Calculated properties

triclinic Mg2CrWO6 in P1, no. 1 by r2SCAN+U -> conduction-band effective mass 3.40 m₀